Calculated properties

Crystal; Space group; Theory; Remark; E_mix (ref. CeCd₃ and YCd₃, both Fm3̄m) [meV/atom]
Ce₂YCd₉; Immm, no. 71; DFT-LDA; doubtful: it includes the strain energy of another functional's geometry; 5.647